First-principles data

We ran r2SCAN on orthorhombic SrPd3Sb in Imma and found that its interband ε2 at 0.5 eV is 32, its interband ε2 at 0.75 eV is 21, its interband ε2 at 1 eV is 14, its interband ε2 at 1.25 eV is 20, its interband ε2 at 1.5 eV is 24 and its interband ε2 at 2 eV is 15.